Relaxed structures from a DFT study of Cu on In's site at the In core of the Lomer edge dislocation in InP (F-43m)

They can include metastable forms and reference structures, such as a clean host or a free molecule. Learned potentials proposed many of the starting structures, and made any amorphous part.

The defect in the dipole's cell (CuIn279P280), relaxed in r2SCAN:
560
Lattice="20.6708 -20.9767 -2.0937 20.6722 20.9767 2.0832 0 0 16.707" pbc="T T T"
In 20.722 -18.754 -0.004
P 22.879 -17.254 -0.007
P 18.738 -17.209 -0.005
In 21.273 -12.773 -0.007
In 25.416 -12.803 -0.017
In 17.216 -12.653 -0.005
In 13.135 -12.455 -0.004
P 27.573 -11.359 -0.013
P 23.355 -11.265 -0.007
P 19.286 -11.203 -0.005
P 11.022 -11.103 -0.003
P 15.236 -11.105 -0.004
In 8.919 -6.961 -0.002
In 13.124 -6.961 -0.003
In 17.196 -6.83 -0.004
In 21.204 -6.74 -0.006
In 25.358 -6.738 -0.007
In 29.582 -6.661 -0.01
In 33.805 -6.661 -0.012
P 11.022 -5.611 -0.003
P 6.94 -5.427 -0.002
P 15.104 -5.427 -0.004
P 19.124 -5.221 -0.005
P 23.235 -5.221 -0.006
P 27.414 -5.175 -0.007
P 35.973 -5.175 -0.009
P 31.694 -5.062 -0.008
In 9.082 -1.496 -0.002
In 12.962 -1.496 -0.003
In 1.567 -0.758 0
In 5.671 -0.806 -0.001
In 16.373 -0.806 -0.004
In 20.477 -0.758 -0.005
In 24.68 -0.732 -0.006
In 38.707 -0.731 -0.01
In 28.964 -0.649 -0.007
In 34.424 -0.649 -0.009
P 11.021 3.385 1.9
In 8.959 7.952 2.005
In 13.085 7.951 2.004
P 20.236 -20.202 2.082
In 23.138 -15.776 2.081
In 19.012 -15.743 2.083
P 25.294 -14.314 2.076
P 21.116 -14.248 2.082
P 17.121 -14.084 2.084
In 19.303 -9.755 2.082
In 23.372 -9.762 2.079
In 27.556 -9.81 2.069
In 11.022 -9.705 2.086
In 15.231 -9.709 2.087
P 8.915 -8.342 2.094
P 13.128 -8.342 2.093
P 17.272 -8.252 2.083
P 25.456 -8.257 2.08
P 21.317 -8.219 2.082
P 29.625 -8.21 2.078
In 11.022 -4.238 2.079
In 7.026 -4.033 2.103
In 15.017 -4.033 2.101
In 18.899 -3.759 2.086
In 23.012 -3.736 2.083
In 27.259 -3.664 2.081
In 36.128 -3.665 2.079
In 31.694 -3.515 2.079
P 5.262 -2.262 2.09
P 16.781 -2.262 2.087
P 20.874 -2.211 2.085
P 25.041 -2.203 2.082
P 38.345 -2.203 2.079
P 29.361 -2.116 2.081
P 34.026 -2.116 2.079
In 8.645 2.098 2.111
In 13.398 2.099 2.109
In 4.259 2.218 2.097
In 17.785 2.218 2.093
In 21.994 2.222 2.084
In 26.095 2.252 2.082
In 37.293 2.252 2.079
In 29.916 2.757 2.08
In 33.471 2.757 2.08
P 6.511 3.613 2.066
P 15.533 3.613 2.064
P 19.836 3.723 2.082
P 23.977 3.767 2.082
P 27.808 4.069 2.081
P 35.58 4.07 2.08
P 31.694 4.471 2.081
In 17.3 8.173 2.074
In 21.443 8.203 2.081
In 25.5 8.324 2.081
In 29.581 8.522 2.081
P 11.022 9.59 2.078
P 15.143 9.618 2.078
P 19.361 9.711 2.083
P 23.43 9.774 2.081
P 27.48 9.871 2.081
In 25.52 14.147 2.082
In 17.359 14.238 2.084
In 21.511 14.236 2.083
P 19.481 15.756 2.084
P 23.592 15.756 2.083
P 9.116 -2.635 2.182
P 12.928 -2.634 2.181
In 11.022 4.792 4.101
In 20.712 -18.758 4.172
P 22.866 -17.253 4.17
P 18.733 -17.209 4.171
In 21.27 -12.772 4.17
In 25.408 -12.807 4.165
In 17.216 -12.652 4.174
In 13.134 -12.454 4.174
P 23.354 -11.264 4.169
P 27.56 -11.348 4.167
P 19.285 -11.201 4.171
P 11.022 -11.101 4.176
P 15.236 -11.106 4.177
In 8.94 -6.94 4.183
In 13.104 -6.94 4.182
In 17.2 -6.835 4.174
In 21.207 -6.741 4.171
In 25.36 -6.739 4.168
In 29.583 -6.66 4.166
In 33.804 -6.66 4.165
P 11.022 -5.568 4.198
P 6.933 -5.44 4.188
P 15.11 -5.44 4.187
P 19.127 -5.224 4.173
P 23.238 -5.222 4.171
P 27.415 -5.175 4.169
P 35.972 -5.176 4.167
P 31.694 -5.062 4.168
In 9.655 -1.151 4.237
In 12.388 -1.152 4.236
In 1.576 -0.754 4.178
In 5.73 -0.819 4.186
In 16.313 -0.819 4.183
In 20.468 -0.754 4.173
In 24.68 -0.732 4.171
In 38.707 -0.732 4.167
In 28.964 -0.649 4.169
In 34.423 -0.649 4.168
P 7.93 0.653 4.155
P 14.113 0.654 4.153
P 3.758 0.754 4.172
P 18.285 0.754 4.167
P 22.479 0.775 4.17
P 26.696 0.83 4.17
P 36.691 0.831 4.166
P 30.577 1.375 4.168
P 32.811 1.375 4.168
In 6.68 5.106 4.159
In 15.364 5.106 4.156
In 19.578 5.201 4.17
In 23.704 5.233 4.171
In 27.693 5.504 4.169
In 35.695 5.504 4.168
In 31.694 5.823 4.169
P 8.929 6.449 4.16
P 13.115 6.449 4.158
P 17.421 6.662 4.166
P 21.6 6.728 4.17
P 25.595 6.893 4.17
P 29.588 7.133 4.17
P 33.8 7.133 4.169
In 11.023 11.149 4.155
In 15.16 11.166 4.16
In 19.344 11.214 4.169
In 23.413 11.222 4.168
In 27.485 11.267 4.173
P 17.26 12.719 4.171
P 25.444 12.724 4.168
P 13.091 12.766 4.171
P 21.399 12.758 4.171
In 19.704 17.24 4.172
In 23.817 17.217 4.173
P 21.841 18.765 4.173
P 11.022 3.222 6.245
In 8.95 8.001 6.247
In 13.095 8 6.246
P 20.233 -20.203 6.26
In 23.133 -15.779 6.259
In 19.011 -15.744 6.26
P 25.287 -14.31 6.259
P 21.115 -14.248 6.259
P 17.121 -14.085 6.261
In 19.303 -9.755 6.261
In 23.372 -9.763 6.259
In 27.553 -9.804 6.258
In 11.022 -9.7 6.265
In 15.227 -9.703 6.264
P 8.918 -8.336 6.271
P 13.126 -8.336 6.27
P 17.273 -8.253 6.263
P 25.455 -8.255 6.259
P 21.318 -8.219 6.26
P 29.623 -8.208 6.258
In 11.022 -4.126 6.269
In 7.05 -4.004 6.27
In 14.994 -4.004 6.269
In 18.902 -3.758 6.261
In 23.016 -3.736 6.259
In 27.261 -3.665 6.258
In 36.126 -3.665 6.256
In 31.694 -3.515 6.257
P 9.072 -2.582 6.264
P 12.972 -2.582 6.264
P 5.25 -2.268 6.264
P 16.794 -2.268 6.26
P 20.881 -2.213 6.259
P 25.045 -2.204 6.259
P 38.342 -2.203 6.255
P 29.363 -2.116 6.258
P 34.025 -2.116 6.256
In 8.521 2.025 6.265
In 13.523 2.025 6.263
In 4.225 2.196 6.266
In 17.819 2.195 6.261
In 22.003 2.219 6.26
In 26.099 2.251 6.259
In 37.289 2.251 6.255
In 29.917 2.756 6.257
In 33.471 2.756 6.257
P 6.468 3.619 6.26
P 15.576 3.618 6.257
P 19.849 3.723 6.258
P 23.983 3.768 6.259
P 27.809 4.069 6.257
P 35.578 4.07 6.256
P 31.694 4.47 6.257
In 17.308 8.169 6.255
In 21.446 8.204 6.258
In 25.499 8.324 6.259
In 29.582 8.523 6.258
P 11.022 9.606 6.259
P 15.156 9.628 6.259
P 19.362 9.712 6.259
P 23.431 9.776 6.258
P 27.479 9.871 6.262
In 25.516 14.141 6.26
In 17.357 14.237 6.259
In 21.509 14.236 6.259
P 19.478 15.755 6.26
P 23.589 15.753 6.26
In 20.712 -18.758 8.348
P 22.866 -17.253 8.349
P 18.733 -17.209 8.349
In 21.271 -12.773 8.349
In 17.217 -12.652 8.35
P 23.354 -11.264 8.349
P 27.56 -11.348 8.349
P 19.286 -11.202 8.349
P 15.236 -11.107 8.35
In 17.195 -6.828 8.35
In 21.207 -6.741 8.348
In 25.36 -6.739 8.349
In 29.584 -6.66 8.349
In 33.804 -6.66 8.348
P 19.129 -5.224 8.348
P 23.239 -5.222 8.348
P 27.416 -5.175 8.347
P 35.971 -5.176 8.345
P 31.694 -5.062 8.346
In 9.652 -1.214 8.349
In 12.392 -1.215 8.349
In 16.318 -0.829 8.349
In 20.472 -0.758 8.348
In 24.682 -0.733 8.347
In 38.705 -0.733 8.343
In 28.965 -0.65 8.346
In 34.423 -0.649 8.345
P 14.105 0.623 8.349
P 18.29 0.748 8.348
P 22.482 0.773 8.348
P 26.698 0.83 8.347
P 36.69 0.83 8.343
P 30.577 1.375 8.345
P 32.811 1.375 8.345
In 15.379 5.108 8.349
In 19.583 5.197 8.348
In 23.705 5.232 8.348
In 27.693 5.503 8.346
In 35.695 5.503 8.345
In 31.694 5.822 8.346
P 17.429 6.666 8.349
P 21.601 6.729 8.348
P 25.594 6.892 8.347
P 29.588 7.131 8.346
P 33.8 7.132 8.345
In 15.163 11.173 8.349
In 19.344 11.213 8.349
In 23.413 11.222 8.347
In 27.489 11.274 8.349
P 17.262 12.721 8.349
P 25.443 12.723 8.349
P 21.398 12.757 8.348
In 19.7 17.24 8.349
In 23.814 17.218 8.349
P 21.835 18.764 8.347
In 25.408 -12.807 8.353
In 13.134 -12.455 8.35
P 11.022 -11.105 8.351
In 8.946 -6.919 8.351
In 13.098 -6.918 8.35
P 11.022 -5.542 8.35
P 6.932 -5.431 8.351
P 15.111 -5.432 8.35
In 1.572 -0.758 8.353
In 5.726 -0.829 8.352
P 7.938 0.624 8.351
P 3.754 0.747 8.353
In 11.022 4.805 8.351
In 6.666 5.109 8.352
P 8.925 6.449 8.351
P 13.12 6.449 8.35
In 11.023 11.159 8.351
P 13.093 12.769 8.35
P 20.236 -20.202 10.438
In 23.138 -15.776 10.438
In 19.013 -15.744 10.437
P 25.294 -14.314 10.442
P 21.116 -14.248 10.438
P 17.122 -14.085 10.438
In 19.303 -9.755 10.438
In 23.372 -9.762 10.439
In 27.557 -9.81 10.448
In 11.022 -9.7 10.436
In 15.227 -9.703 10.435
P 8.918 -8.336 10.431
P 13.126 -8.336 10.43
P 17.273 -8.254 10.436
P 25.457 -8.257 10.437
P 21.318 -8.219 10.437
P 29.625 -8.21 10.437
In 11.022 -4.127 10.432
In 7.051 -4.003 10.433
In 14.993 -4.004 10.431
In 18.902 -3.758 10.435
In 23.015 -3.735 10.436
In 27.261 -3.664 10.435
In 36.126 -3.665 10.433
In 31.694 -3.515 10.435
P 9.074 -2.58 10.436
P 12.97 -2.581 10.436
P 5.25 -2.267 10.441
P 16.793 -2.267 10.438
P 20.88 -2.212 10.438
P 25.045 -2.203 10.436
P 38.342 -2.203 10.432
P 29.363 -2.115 10.435
P 34.025 -2.115 10.433
In 8.521 2.025 10.438
In 13.523 2.025 10.436
In 4.225 2.196 10.44
In 17.819 2.196 10.436
In 22.003 2.219 10.436
In 26.099 2.25 10.435
In 37.289 2.251 10.432
In 29.917 2.756 10.434
In 33.471 2.756 10.434
P 6.468 3.618 10.444
P 15.576 3.618 10.442
P 19.849 3.723 10.438
P 23.982 3.767 10.436
P 27.809 4.069 10.434
P 35.578 4.07 10.433
P 31.694 4.47 10.434
In 17.308 8.169 10.443
In 21.445 8.204 10.437
In 25.499 8.324 10.435
In 29.581 8.522 10.435
P 11.023 9.606 10.443
P 15.156 9.629 10.44
P 19.362 9.713 10.439
P 23.43 9.775 10.436
P 27.479 9.87 10.435
In 25.521 14.149 10.435
In 17.356 14.238 10.44
In 21.509 14.236 10.437
P 19.478 15.755 10.437
P 23.587 15.752 10.436
P 11.022 3.222 10.456
In 8.95 8.001 10.456
In 13.095 8.001 10.454
In 20.722 -18.754 12.524
P 22.88 -17.254 12.526
P 18.739 -17.209 12.526
In 21.273 -12.772 12.527
In 25.416 -12.803 12.534
In 17.217 -12.653 12.525
In 13.134 -12.454 12.526
P 27.573 -11.359 12.53
P 23.355 -11.265 12.525
P 19.286 -11.202 12.527
P 11.022 -11.102 12.525
P 15.236 -11.106 12.523
In 8.94 -6.94 12.52
In 13.104 -6.939 12.519
In 17.2 -6.835 12.525
In 21.206 -6.74 12.525
In 25.359 -6.738 12.524
In 29.583 -6.661 12.526
In 33.805 -6.661 12.525
P 11.022 -5.568 12.504
P 6.934 -5.44 12.515
P 15.11 -5.44 12.513
P 19.126 -5.223 12.525
P 23.237 -5.221 12.524
P 27.415 -5.175 12.523
P 35.972 -5.175 12.521
P 31.694 -5.062 12.523
In 9.655 -1.153 12.466
In 12.389 -1.153 12.466
In 1.576 -0.754 12.528
In 5.731 -0.819 12.519
In 16.313 -0.819 12.516
In 20.468 -0.754 12.523
In 24.68 -0.732 12.524
In 38.707 -0.732 12.52
In 28.964 -0.649 12.523
In 34.423 -0.649 12.522
P 7.932 0.654 12.548
P 14.112 0.654 12.546
P 3.759 0.754 12.534
P 18.285 0.754 12.53
P 22.479 0.775 12.525
P 26.696 0.83 12.525
P 36.692 0.831 12.521
P 30.577 1.375 12.523
P 32.811 1.375 12.522
In 6.681 5.106 12.546
In 15.364 5.106 12.543
In 19.578 5.201 12.527
In 23.703 5.233 12.525
In 27.693 5.503 12.523
In 35.695 5.503 12.522
In 31.694 5.822 12.522
P 8.93 6.449 12.543
P 13.115 6.449 12.542
P 17.421 6.662 12.532
P 21.599 6.728 12.526
P 25.594 6.891 12.523
P 29.588 7.131 12.523
P 33.8 7.131 12.522
In 11.023 11.149 12.546
In 15.16 11.167 12.539
In 19.344 11.214 12.528
In 23.413 11.221 12.525
In 27.488 11.274 12.521
P 17.259 12.72 12.527
P 25.443 12.723 12.522
P 13.091 12.767 12.529
P 21.398 12.758 12.525
In 19.701 17.241 12.525
In 23.814 17.219 12.523
P 21.836 18.764 12.526
In 11.023 4.792 12.601
P 9.116 -2.635 14.521
P 12.928 -2.635 14.52
P 20.235 -20.198 14.614
In 23.156 -15.773 14.613
In 19.017 -15.742 14.614
P 21.125 -14.252 14.613
P 25.317 -14.324 14.612
P 17.124 -14.085 14.614
In 19.302 -9.755 14.615
In 23.371 -9.761 14.613
In 27.551 -9.809 14.612
In 11.022 -9.705 14.615
In 15.231 -9.709 14.611
P 8.916 -8.342 14.608
P 13.128 -8.341 14.607
P 17.271 -8.252 14.616
P 25.454 -8.254 14.612
P 21.316 -8.218 14.614
P 29.623 -8.21 14.611
In 11.022 -4.238 14.623
In 7.026 -4.033 14.6
In 15.018 -4.033 14.599
In 18.899 -3.759 14.612
In 23.012 -3.736 14.612
In 27.259 -3.665 14.612
In 36.128 -3.665 14.61
In 31.694 -3.515 14.611
P 5.263 -2.262 14.614
P 16.781 -2.262 14.611
P 20.874 -2.211 14.612
P 25.041 -2.203 14.613
P 38.346 -2.203 14.609
P 29.361 -2.116 14.612
P 34.026 -2.116 14.61
In 8.646 2.098 14.593
In 13.398 2.098 14.591
In 4.26 2.218 14.609
In 17.785 2.218 14.605
In 21.993 2.222 14.612
In 26.095 2.251 14.612
In 37.293 2.252 14.609
In 29.916 2.756 14.611
In 33.472 2.757 14.611
P 6.511 3.613 14.638
P 15.533 3.613 14.635
P 19.836 3.723 14.615
P 23.977 3.767 14.613
P 27.807 4.069 14.611
P 35.58 4.069 14.61
P 31.694 4.47 14.611
In 17.3 8.173 14.625
In 21.444 8.204 14.615
In 25.499 8.324 14.611
In 29.582 8.523 14.61
P 11.023 9.59 14.623
P 15.143 9.618 14.621
P 19.361 9.712 14.615
P 23.43 9.775 14.614
P 27.479 9.87 14.608
In 25.517 14.142 14.611
In 17.358 14.239 14.615
In 21.51 14.236 14.613
P 19.479 15.756 14.614
P 23.59 15.753 14.612
In 8.96 7.951 14.698
In 13.086 7.952 14.696
P 11.023 3.385 14.801
P 7.963 0.691 16.706
P 14.081 0.692 16.703
P 3.74 0.783 16.706
P 18.304 0.783 16.702
P 22.48 0.779 16.701
P 26.695 0.831 16.701
P 36.692 0.831 16.697
P 30.577 1.375 16.699
P 32.811 1.376 16.699
Cu 11.023 4.844 16.705
In 6.77 5.16 16.706
In 15.275 5.16 16.703
In 19.56 5.203 16.702
In 23.699 5.234 16.701
In 27.691 5.504 16.699
In 35.696 5.504 16.698
In 31.694 5.823 16.699
P 9.097 6.324 16.705
P 12.947 6.324 16.703
P 17.399 6.652 16.703
P 21.591 6.724 16.702
P 25.592 6.892 16.7
P 29.587 7.132 16.699
P 33.801 7.132 16.698
In 11.023 11.147 16.704
In 15.166 11.168 16.703
In 19.345 11.215 16.703
In 23.414 11.222 16.702
In 27.485 11.267 16.697
P 17.263 12.722 16.703
P 25.445 12.725 16.702
P 13.093 12.766 16.704
P 21.4 12.759 16.702
In 19.704 17.241 16.702
In 23.817 17.217 16.699
P 21.842 18.766 16.7
